Formula, Symmetry, System, Method, Remark, Ordinary weak-field Hall coefficient at 295 K (negative if electron-like) (field along a) [×10⁻¹⁰ m³/C], Ordinary weak-field Hall coefficient at 295 K (negative if electron-like) (field along b) [×10⁻¹⁰ m³/C], Ordinary weak-field Hall coefficient at 295 K (negative if electron-like) (field along c) [×10⁻¹⁰ m³/C], Ordinary weak-field Hall coefficient at 295 K (negative if electron-like) (averaged over directions) [×10⁻¹⁰ m³/C]
La3Rh4Ge4, Immm, "r2SCAN structure, axes a < b < c", LAK + Boltzmann transport with a constant mean free path, the same calculation in r2SCAN missed its lab check; so anisotropic that a polycrystal's value can lie far from the mean, 9.10, 0.227, -3.78, 1.85